Crystal	System	Method	Remark	Decadic logarithm of the reactive sticking coefficient at 300 °C in the absence of blocking by the layer
CH3CH(CH3)OH* → CH3CH(CH3)O* + H* on Ru(0001) precovered with 1.3 dmbd nm⁻²	1.59 nm² cell, dmbd: 2,3-dimethylbutadiene	harmonic transition-state theory on RPBE//rev-vdW-DF2	any barrier to entering the layer is left out; may be too fast, as any rise to the separated fragments isn't counted	-9.4
reaction Ir(cod)(Cp)* → Ir(cyclo[CCHCHCHCH])(cod)* + H* on Ir(211) precovered with 7.7 O per nm²	1.82 nm² cell, cod: 1,5-cyclooctadiene	harmonic transition-state theory on RPBE//rev-vdW-DF2	the barrier may be too low, as DFT didn't follow the whole path; any barrier to entering the layer is left out; may be too fast, as any rise to the separated fragments isn't counted	-12.2